crystal & system & theory & result \\
\hline
the third intermediate in the aqueous cleavage of the Si-O bond of SiF3-OSiH3 (a cluster model of SiO2) by H3PO4 & 1 further explicit water, etchant at 1 mol/L, associative path; at this point: adduct & B3LYP-D4/C-PCM & Si-O distance (bond to the leaving group) 1.871 Å \\
second intermediate in the aqueous cleavage of the Si-O bond of Si(NH2)3-OSiH3 (a cluster model of silicon oxynitride) by HF with H3PO4 & 3 further explicit waters, etchant at 1 mol/L, its parts already together, associative path; at this point: adduct & B3LYP-D4/C-PCM & Si-O distance (bond to the leaving group) 1.633 Å; Si-F distance (new bond) 1.637 Å; angle between the new bond and the bond to the leaving group 116 degrees \\